formula; space group; method; result
RbNa2AgF8; P-1; r²SCAN shifted to the HSE06 gap; "long-wavelength refractive index 1.67; electronic contribution to the dielectric constant 2.78; n at 589 nm 1.75; long-wavelength birefringence 0.126; double refraction for 589 nm light 0.168; direct optical absorption onset E_onset at 1 μm⁻¹ 2.38 eV"
Sc5Ni2RhIn2; P4/mbm; DFT (r2SCAN); "reflectance at 450 nm 49 %; reflectance at 550 nm 49 %; reflectance at 633 nm 51 %; reflectance at 650 nm 52 %"
Y6As2PSe3; C2/m; DFT (r2SCAN); "reflectance at 450 nm 25 %; reflectance at 550 nm 18 %; reflectance at 633 nm 8 %; reflectance at 650 nm 7 %"
SrAu2S4; I4_1/a; DFT (r2SCAN); "ratio of bulk modulus to shear modulus 2.83; longitudinal wave speed c_L 3.68 km s⁻¹; transverse sound velocity 1.80 km s⁻¹; average speed of sound 2.03 km s⁻¹; T_Debye 213 K; minimum lattice thermal conductivity 0.51 W/(m·K)"